Compound & System & Functional & Remark & Result \\
\hline
aminated m-HfO₂(001) (initially 3.8 μ-NH₂ nm⁻² and 3.8 μ-OH nm⁻²) at an adsorbed HCl coverage of 5.7 nm⁻² & reaction HCl(g) → HCl(surface, split or whole), 1.05 nm² cell & r2SCAN+rVV10 & not checked against measurements; a rebuilt layer, which a real surface needn't reach; the starting surface has a lower form & average reaction energy from zero to this coverage -1.52 eV; average ΔE of reaction over the coverage range from 3.8 per nm² to the present coverage -0.81 eV \\
clean Cu(110) surface after uptake of 5.6 S atoms/nm² & reaction H2S(g) → S(surface) + H2(g), 0.72 nm² cell & RPBE//r2SCAN+rVV10 & r2SCAN+rVV10 missed its lab check & average reaction energy from zero to this coverage -1.15 eV \\
clean Al(111) surface after uptake of 29.0 F atoms/nm² & reaction 1/2 F2(g) → F(surface), 0.83 nm² cell & r2SCAN+rVV10 & this method missed its lab check; a rebuilt layer, which a real surface needn't reach & average reaction energy from zero to this coverage -4.96 eV; average ΔE of reaction over the coverage range from 21.8 per nm² to the present coverage -5.35 eV \\
Si₀.₅Ge₀.₅(100)-(2×1), one H on each dimer atom, with 6.5 H nm⁻² subsequently substituted by Br & reaction H(surface) + 1/2 Br2(g) → Br(surface) + 1/2 H2(g), 1.23 nm² cell & RPBE//r2SCAN+rVV10 & r2SCAN+rVV10 missed its lab check on metals; one random arrangement of the alloy & average reaction energy from zero to this coverage -1.03 eV \\